We ran RPBE on Ru substituting for Ti at the coincidence interface of C54 TiSi2(001) with Si-terminated 3C-SiC(111) (one solute atom per 0.59 nm², matched at 3:7 surface cells, rotated by 10.7°, SiC strained by 1.6% and 1%, with a the shortest axis and c the longest) (remark: the same calculation in r2SCAN missed its lab check; an idealized interface, with no sites tried inside the SiC; includes a transfer of charge that parted faces wouldn't have) and found that its Rice-Wang change in the work of separation per solute atom (negative if embrittling) (solute on the SiC fracture surface) is 2.17 eV.
We ran RPBE+D4 on Ag-doped Mo(110)/bilayer graphene coincidence interface (one solute atom per 1.12 nm², matched at 16:22 surface cells, rotated by 6.2°, graphene strained by -0.1% and -2.6%) (remark: the same calculation in r2SCAN missed its lab check; an idealized interface, with no sites tried inside the graphene; its dispersion energy is unsure; its electronic state is unsure) and found that its Rice-Wang change in the work of separation per solute atom (negative if embrittling) (solute on the Mo fracture surface) is -0.48 eV.
We ran RPBE on RhAl (CsCl prototype), Σ3 (111)[11̄0] symmetric tilt grain boundary, Ag on Al site (one solute atom per 0.61 nm²) (remark: not checked against measurements; the fracture surfaces are metastable) and found that its Rice-Wang change in the work of separation per solute atom (negative if embrittling) (solute at its most stable site on either fracture surface) is -0.63 eV.
We ran r2SCAN meta-GGA on an F interstitial at the metastable configuration of the coincidence-lattice interface between Al-terminated θ-CuAl₂(001) and Ta-terminated WC-type TaN(0001) (one solute atom per 1.08 nm², matched at 3:15 surface cells, rotated by 15°, TaN strained by 0.1% and -3.7%) (remark: this method missed its lab check; an idealized interface, with no sites tried inside the TaN; the clean interface may be only metastable; the fracture surfaces are metastable; the host has moments that may be an artifact; the conductor would break within itself first) and found that its Rice-Wang change in the work of separation per solute atom (negative if embrittling) (solute on the CuAl2 fracture surface) is -0.90 eV.
We ran r2SCAN meta-GGA on Mg at the coincidence interface of Ir(111) with N-terminated TiN(111) (one solute atom per 1.02 nm², matched at 16:13 surface cells, rotated by 13.9°, TiN strained by 0.8% and 0.8%) (remark: this method missed its lab check; an idealized interface, with no sites tried inside the TiN) and found that its Rice-Wang change in the work of separation per solute atom (negative if embrittling) (solute on the Ir fracture surface) is -0.79 eV and its change in the work of separation per area (solute on the Ir fracture surface) is -0.12 J/m².
We ran r2SCAN meta-GGA on silver at the (0001)/(0001) ruthenium–titanium coincidence interface (one solute atom per 1.01 nm², matched at 16:13 surface cells, rotated by 13.9°, Ti strained by 2.2% and 2.2%) (remark: this method missed its lab check; an idealized interface, with no sites tried inside the Ti; a lower structure may exist; the conductor would break within itself first) and found that its Rice-Wang change in the work of separation per solute atom (negative if embrittling) (solute on the Ru fracture surface) is -1.14 eV and its change in the work of separation per area (solute on the Ru fracture surface) is -0.18 J/m².
When the Ru_Si substitutional defect at the (103) symmetric [010]-tilt grain boundary in C11b WSi₂ (one solute atom per 1.00 nm²) is calculated with RPBE (remark: not checked against measurements), the Rice-Wang change in the work of separation per solute atom (negative if embrittling) (solute at its most stable site on either fracture surface) is -0.34 eV.
When Si at the Ir(111)/α-Al₂O₃(0001) coincidence interface with Al-terminated α-Al₂O₃ (one solute atom per 0.77 nm², matched at 3:1 surface cells, rotated by 30°, Al2O3 strained by -1.1% and -1.1%) is calculated with DFT (PBEsol) (remark: the same calculation in r2SCAN missed its lab check; an idealized interface, with no sites tried inside the Al2O3; the cell's two interfaces act on each other across the thin layer), the Rice-Wang change in the work of separation per solute atom (negative if embrittling) (solute on the Ir fracture surface) is 0.61 eV.
When H interstitial at the coincidence-site-lattice interface between Al₃Sc(111) and O-terminated α-SiO₂(0001) (quartz) (one solute atom per 0.87 nm², matched at 3:4 surface cells, rotated by 30°, SiO2 strained by 1.7% and 1.7%) is calculated with r2SCAN meta-GGA (remark: this method missed its lab check; an idealized interface, with no sites tried inside the SiO2; the partner has distorted; a lower structure may exist; on the faces it's nearly two separate defects; the conductor would break within itself first; the fracture surfaces are metastable; the bare oxygen-rich face may have a lower form), the Rice-Wang change in the work of separation per solute atom (negative if embrittling) (solute on the Al3Sc fracture surface) is -0.11 eV and the change in the work of separation per area (solute on the Al3Sc fracture surface) is -0.02 J/m².
We ran RPBE on the CoSi₂(111)/3C-SiC(111) coincidence interface (Si/Si termination) containing interstitial F (one solute atom per 1.10 nm², matched at 9:13 surface cells, rotated by 13.9°, SiC strained by 1.5% and 1.5%) (remark: the same calculation in r2SCAN missed its lab check; an idealized interface, with no sites tried inside the SiC) and found that its Rice-Wang change in the work of separation per solute atom (negative if embrittling) (solute on the CoSi2 fracture surface) is -1.24 eV.
We ran DFT (PBEsol) on Ar segregant at the N-terminated Cu(111)/TiN(111) coincidence interface (one solute atom per 0.66 nm², matched at 4:3 surface cells, rotated by 30°, TiN strained by -2.4% and -2.4%) (remark: the same calculation in r2SCAN missed its lab check; an idealized interface, with no sites tried inside the TiN) and found that its Rice-Wang change in the work of separation per solute atom (negative if embrittling) (solute on the TiN fracture surface) is -5.21 eV.
We ran DFT (PBEsol) on Mo_Ni at the NiAl(110)//Ru(0001) CSL interface (one solute atom per 0.93 nm², matched at 8:15 surface cells, rotated by 30°, Ru strained by -0.2% and -2.2%) (remark: the same calculation in r2SCAN missed its lab check; an idealized interface, with no sites tried inside the Ru; the conductor would break within itself first) and found that its Rice-Wang change in the work of separation per solute atom (negative if embrittling) (solute on the NiAl fracture surface) is 0.67 eV.
When Co_Ti at the (131) twin boundary in C54 TiSi₂ (one solute atom per 0.73 nm², with a the shortest axis and c the longest) is calculated with r2SCAN meta-GGA (remark: not checked against measurements), the Rice-Wang change in the work of separation per solute atom (negative if embrittling) (solute at its most stable site on either fracture surface) is -0.96 eV, the change in the work of separation per area (solute at its most stable site on either fracture surface) is -0.21 J/m² and the free-surface segregation energy from a substitutional site in bulk TiSi2 (negative if bound) (solute at its most stable site on either fracture surface) is -1.72 eV.
When the Mo(110)/BCC Ta(110) coincidence interface doped with Ru (one solute atom per 0.63 nm², matched at 9:8 surface cells, rotated by 19.5°, Ta strained by 1.1% and 1.1%) is calculated with RPBE (remark: the same calculation in r2SCAN missed its lab check; an idealized interface, with no sites tried inside the Ta; an atom of the conductor has entered the other material), the Rice-Wang change in the work of separation per solute atom (negative if embrittling) (solute on the Ta fracture surface) is -0.69 eV.
When germanium impurity at the (112̄4)[11̄00] symmetric tilt boundary in hexagonal close-packed ruthenium (one solute atom per 0.65 nm²) is calculated with RPBE (remark: only its sign in r2SCAN was checked against measurements), the Rice-Wang change in the work of separation per solute atom (negative if embrittling) (solute at its most stable site on either fracture surface) is -1.57 eV.
We ran DFT (PBEsol) on Mn-for-Co substitution at the B20 CoSi(001)//O-terminated α-quartz SiO₂(0001) coincidence interface (one solute atom per 1.54 nm², matched at 8:7 surface cells, rotated by 0°, SiO2 strained by 2.9% and 1.8%) (remark: the same calculation in r2SCAN missed its lab check; an idealized interface, with no sites tried inside the SiO2; the partner has distorted; the host has moments that may be an artifact; the interface was relaxed in a higher electronic state; the conductor would break within itself first; the fracture surfaces are metastable; the bare oxygen-rich face may have a lower form) and found that its Rice-Wang change in the work of separation per solute atom (negative if embrittling) (solute on the CoSi fracture surface) is 0.21 eV.
When W solute at the Σ7(321)[1̄11] STGB of fcc Cu (one solute atom per 0.96 nm²) is calculated with r2SCAN meta-GGA (remark: only its sign was checked against measurements), the Rice-Wang change in the work of separation per solute atom (negative if embrittling) (solute at its most stable site on either fracture surface) is 0.05 eV and the change in the work of separation per area (solute at its most stable site on either fracture surface) is 0.01 J/m².
When platinum at the coincidence-lattice interface of copper (111) with the tantalum-terminated (0001) face of WC-type TaN (one solute atom per 0.66 nm², matched at 4:3 surface cells, rotated by 30°, TaN strained by -0.6% and -0.6%) is calculated with RPBE (remark: the same calculation in r2SCAN missed its lab check; an idealized interface, with no sites tried inside the TaN; the conductor would break within itself first), the Rice-Wang change in the work of separation per solute atom (negative if embrittling) (solute on the Cu fracture surface) is 0.34 eV.
When Cu substituting for Al at the coincidence interface of NiAl(110) with Si-terminated 3C-SiC(111) (one solute atom per 1.16 nm², matched at 10:14 surface cells, rotated by 10.9°, SiC strained by 1.4% and -0.6%) is calculated with DFT (PBEsol) (remark: the same calculation in r2SCAN missed its lab check; an idealized interface, with no sites tried inside the SiC; includes a transfer of charge that parted faces wouldn't have), the Rice-Wang change in the work of separation per solute atom (negative if embrittling) (solute on the SiC fracture surface) is 1.90 eV.
We ran DFT (PBEsol) on manganese substituting for nickel at the coincidence interface of NiAl(110) with body-centered cubic tantalum (110) (one solute atom per 0.70 nm², matched at 2:3 surface cells, rotated by 0°, Ta strained by 0.1% and 0.1%) (remark: the same calculation in r2SCAN missed its lab check; an idealized interface, with no sites tried inside the Ta; the conductor would break within itself first) and found that its Rice-Wang change in the work of separation per solute atom (negative if embrittling) (solute on the Ta fracture surface) is 1.19 eV.
When Ga at the Σ9 (114)[1-10] symmetric tilt grain boundary in bcc Mo (one solute atom per 0.84 nm²) is calculated with DFT (PBEsol) (remark: only its sign in r2SCAN was checked against measurements), the Rice-Wang change in the work of separation per solute atom (negative if embrittling) (solute left where the cleavage finds it) is -1.04 eV.
When Cu_Ni substitutional defect at the coincidence-site interface of NiAl(110) and Ta-terminated WC-structured TaN(0001) (one solute atom per 1.51 nm², matched at 13:20 surface cells, rotated by 16.1°, TaN strained by 1.5% and -0.6%) is calculated with RPBE (remark: the same calculation in r2SCAN missed its lab check; an idealized interface, with no sites tried inside the TaN; the conductor would break within itself first), the Rice-Wang change in the work of separation per solute atom (negative if embrittling) (solute on the NiAl fracture surface) is -0.17 eV.
We ran DFT (PBEsol) on B in place of Si at the coincidence heterointerface of tetragonal MoSi₂(110) and pure Ti(0001) (one solute atom per 0.71 nm², matched at 4:9 surface cells, rotated by 0.1°, Ti strained by 2.8% and 2.5%) (remark: the same calculation in r2SCAN missed its lab check; an idealized interface, with no sites tried inside the Ti; a lower structure may exist; a lower, rearranged form isn't counted; the conductor would break within itself first) and found that its Rice-Wang change in the work of separation per solute atom (negative if embrittling) (solute on the MoSi2 fracture surface) is 0.81 eV.
When interstitial H at the B20 CoSi(001)/Ti-terminated TiN(111) interface (one solute atom per 1.15 nm², matched at 6:15 surface cells, rotated by 0°, TiN strained by 1.5% and -2.4%) is calculated with DFT (PBEsol) (remark: the same calculation in r2SCAN missed its lab check; an idealized interface, with no sites tried inside the TiN; the interface was relaxed in a higher electronic state; the conductor would break within itself first), the Rice-Wang change in the work of separation per solute atom (negative if embrittling) (solute on the CoSi fracture surface) is 0.08 eV.